Computed values

Compound	Space group	System	Method	Result
AgCuNiSn	Pmmm	-	HSE	density of states within about 0.2 eV of the Fermi level 0.295 states/eV per atom; mean Fermi velocity 9.544 10⁵ m/s
MnPdNi4	F-43m	spins up-up-down-down	HISS	computed band gap 0.0 eV
Co5Pd2Ni	R3m	-	r²SCAN	formation energy 0.1 eV per atom
Ti6NbAl5	P2/m	under 16 GPa	BLYP	density of states within about 0.4 eV of the Fermi level 0.762 states/eV per atom
Ni2Pd2SbAs	P4mm	-	HISS	volume 15 Å³ per atom
HfSiC2	P-4m2	-	r²SCAN	volume 13 Å³ per atom
PdIrSi2	P4mm	-	r²SCAN	reflectance at 589 nm 45.10 %; refractive index at 589 nm 4.108; extinction coefficient at 589 nm 1.960; refractive index at 193 nm 2.103; extinction coefficient at 193 nm 2.168
BaAl2Ga2O7	P63/m	under 4.5 GPa	MACE-MPA-0 (machine-learned potential)	elastic constant C44 70.23 GPa; Poisson's ratio (Hill average) 0.306; longitudinal speed of sound in a polycrystal 7.124 km/s; transverse speed of sound in a polycrystal 3.768 km/s; elastic Debye temperature 542.5 K